DFT results

According to HSE06 on r2SCAN+rVV10 geometries, a 6-layer MoS2 polytype stacked AbA CaC BcB CaC AbA BcB (anion sites in capitals, lettered from the bottom) (stacking written from the bottom layer up, anion sites capitalized) (remark: not checked against measurements) has a layer-resolved VBM weight (layer 6, numbered bottom to top) of 11 %, a vacuum-aligned CBM at K (top-side vacuum reference) of -4.372 eV, a projected weight of the lowest-energy conduction band state on layer 1 from the bottom of 0.00 %, a projected weight of the lowest-energy conduction band state on layer 2 from the bottom of 0.00 %, a projected weight of the lowest-energy conduction band state on layer 3 from the bottom of 100 % and a projected weight of the lowest-energy conduction band state on layer 4 from the bottom of 0.00 %.